At the r2SCAN level, a (11-20) film of BaAlSnH (about 11 Å thick (on the ordered crystal's own axes), with I for the outermost H) shows a valence band maximum below the vacuum level of 4.35 eV.
According to HSE06, the (100) surface of Cu2Ge3O8 in C2/m (9.6 Å film) (remark: not the ground state) has a valence band maximum below the vacuum level of 7.49 eV.